Computed values

compound  space group  system  theory  density of states within about 0.4 eV of the Fermi level [states/eV per atom]  energy relative to the unstrained cell [meV/atom]  mean in-plane stress, positive in tension [GPa]
LaCaBa10  I4/mmm  ε_biax = +2% in the (100) plane, all other strains zero  r2SCAN meta-GGA  1.508  3.573  0.440